First-principles data

amorphous HfO₂ surface with an OH density of 6.7 nm⁻², reaction O-H* + HfCp(OMe)3 → O-Hf(C5H5)(OMe)2* + MeOH (HfCp(OMe)3 = (cyclopentadienyl)trimethoxohafnium) at a full inhibitor layer of bis(dimethylamino)dimethylsilane (bound by SiMe2(NMe2)2 + H* → SiC4H12N* + C2H7N; 1.7 per nm²), less one molecule per cell,, surface cell area 1.19 nm², p = 10 Pa
functional: transition-state theory on ωB97M-V//r²SCAN+rVV10
remark: not checked against measurements; one patch of a glass that a learned potential made; with estimated vibrations
common logarithm of the net per-site reaction rate in s⁻¹ at 150 °C, competition from other reactions ignored: 4.1
common logarithm of the net per-site reaction rate in s⁻¹ at 250 °C, competition from other reactions ignored: 4.1
common logarithm of the net per-site reaction rate in s⁻¹ at 350 °C, competition from other reactions ignored: 4.1